Computed values

HISS predicts that a (311) slab of Cu3Au-type Cu3Pd (5.5 Å slab) has a calculated bandgap energy of 0.00 eV. In the lab, bulk Cu3Pd (Fm-3m) shows a band gap of 0 eV (a metal, no gap).